DFT results

model SiOCH: methylated a-SiO₂, 2.8 Si-CH₃ nm⁻², 1.4 OH nm⁻², reaction [C2H3O2]* + Ru(EtCp)2 → EtCp* + [C2H3O2]Ru(EtCp) (Ru(EtCp)2 = bis(ethylcyclopentadienyl)ruthenium) at a full inhibitor layer of acetic acid (bound by AcOH + OH* → C2H3O2* + H2O; 0.7 per nm²), surface cell area 1.45 nm²; r²SCAN+rVV10 (remark: not checked against measurements; a higher saddle may lie on the way; from a constrained structure, not a true saddle; one patch of a glass that a learned potential made; the slab may have a lower form); TS energy relative to separated reactants: 2.39 eV; activation barrier from the adsorbed state: 3.08 eV